TaPd5 (space group C2/m) was studied in MACE-MPA-0 (machine-learned potential), where its bulk modulus K equals 198 GPa.
LaCoGa<sub>3</sub> (space group No. 107) was studied in GGA-PBEsol, where its bulk modulus K equals 93 GPa.
In experiments on HgTe (4-coordinated), the bulk modulus is 42.3 GPa. HgTe (space group P3221) was studied in PET-OMAD-S (machine-learned potential), where its bulk modulus K equals 32 GPa.
Ba<sub>2</sub>IrPtO<sub>6</sub> (space group No. 225) was studied in PET-OMat-S (machine-learned potential) (remark: not the ground state), where its bulk modulus K equals 135 GPa.
Ba<sub>6</sub>SnGeO<sub>2</sub> (space group No. 225) was studied in vdW-DF3-opt1, where its bulk modulus K equals 43 GPa.
Mg<sub>2</sub>LaAg (space group No. 216) was studied in SevenNet-l3i5 (machine-learned potential), where its bulk modulus K equals 44 GPa.
K2GaF5 (space group P4/mmm) was studied in PET-MAD-S 1.6 (machine-learned potential), where its bulk modulus K equals 29 GPa.
Within PET-OMAD-S (machine-learned potential), delafossite AgInO2 (space group R-3m) is found to have a bulk modulus K of 120 GPa.
Within GGA-PBEsol, Ta2RuAl3 (space group P63/mmc) is found to have a bulk modulus K of 191 GPa.
Within HSE06 hybrid DFT, IrNi (space group No. 59) is found to have a bulk modulus K of 291 GPa.
HfTiNi<sub>2</sub>W<sub>2</sub> (space group No. 44) was studied in PET-OMat-S (machine-learned potential), where its bulk modulus K equals 184 GPa.
Al2S2Se (space group C2/m) was studied in PET-MAD-S 1.6+D3(BJ) (machine-learned potential), where its bulk modulus K equals 37 GPa.